Computed values

## the reaction MoO2Cl2* → MoO2Cl* + Cl* on Mo(110) precovered with 5.3 Cl per nm², 1.12 nm² cell
RPBE//rev-vdW-DF2 results
remark: the layer rearranges into a higher form than its reference, and a lower one may exist; an adsorbed state may be short-lived; it may split as it lands
activation barrier from the adsorbed reactant: 0.20 eV